DFT results

Formula & Symmetry & Case & Theory & Remark & Result \\
\hline
gallium(III) arsenide & F-43m & Be interstitial at the Ga-core 90° Shockley partial dislocation, Burgers vector 1/6⟨112⟩, line along ⟨110⟩, glide plane (111), core structure: glide set, with the double-period reconstruction, one defect per 16.0 Å of line & r²SCAN & not checked against measurements; includes the potential of a charged line, which depends on the cell & Fermi level above the bulk VBM at which the defect at the core changes between charge states +2 and 0 0.63 eV \\
silicon carbide & P6$_3$mc & Cr_Si at the Si core of the basal-plane 30° Shockley partial dislocation, 4H polytype, Burgers vector 1/3⟨1-100⟩, line along ⟨11-20⟩, glide plane (0001), core structure: glide set, with its core atoms paired along the line, one defect per 12.3 Å of line & HSE06 on r2SCAN geometries & not checked against measurements & Fermi level above the bulk VBM at which the defect in the bulk changes between charge states -1 and -2 3.04 eV \\
boron arsenide & F-43m & Ge substituting for As at the B core of a 90° Shockley partial, Burgers vector 1/6⟨112⟩, line along ⟨110⟩, glide plane (111), core structure: glide set, with the double-period reconstruction, one defect per 13.5 Å of line & HSE06 on r2SCAN geometries & not checked against measurements; includes the potential of a charged line, which depends on the cell & Fermi level above the bulk VBM at which the defect at the core changes between charge states 0 and -1 0.26 eV \\
AlN & P63mc & interstitial Mg at the threading screw (c-type) dislocation, Burgers vector [0001], line along [0001], lowest core structure found, one defect per 10.0 Å of line & HSE06 on r2SCAN geometries & not checked against measurements & Fermi level above the bulk VBM at which the defect in the bulk changes between charge states -1 and -2 5.46 eV \\
InP & F-43m & In vacancy at the In core of the perfect 60° dislocation, Burgers vector 1/2⟨110⟩, line along ⟨110⟩, glide plane (111), core structure: glide set, with a 5/7 ring and a single period, one defect per 16.7 Å of line & HSE06 on r2SCAN geometries & not checked against measurements; includes the potential of a charged line, which depends on the cell; a neighbour fills the vacancy at the core or in the bulk & Fermi level above the bulk VBM at which the defect at the core changes between charge states +1 and -1 0.62 eV \\